Simulation summary

Q: What does r2SCAN+rVV10, from the Fermi surface give for ordered W₀.₅Mo₀.₅Te (P-6)?
A: The ⟨ω_p⟩ is 0.97 eV.

Q: What does HSE06 give for Lu₃AlO₆ (R-3)?
A: The calculated bandgap energy is 6.1 eV.